{"formula": "Ru at the Σ5 (210)[001] symmetric tilt grain boundary in fcc Rh", "case": "1.24 solute atoms per nm²", "xc": "PBEsol", "remark": "the same calculation in r2SCAN missed its lab check", "segregation energy from its most stable site in bulk Rh (negative if bound) (most stable site) [eV]": -0.05}